Calculated properties

crystal; symmetry; system; method; volume [Å³/atom]
RbNaZn2P2; P-3m1, #164; -; r²SCAN; 22.8
La2PtAuZn4; Amm2, #38; -; optB88-vdW; 20.1
MoZn7; Fm-3m, #225; -; optPBE-vdW; 15.2
Ba2YAg5S6; C2/m, #12; biaxial ε∥ = +1%, (010) plane; GGA-PBEsol; 22.4